1. adsorbate-free rutile-type GeO2(110), ordered monolayer of the carboxylic acid C7H6O2 (R-COOH → RCOO* + H*, R = phenyl, H* on a surface anion), 2.8 molecules per nm², 1 per cell: rev-vdW-DF2 (remark: this kind of calculation missed its lab check; sensitive to the slab's thickness) monolayer thickness (from the uncoated surface's top atom to the molecules', not counting H) 5.4 Å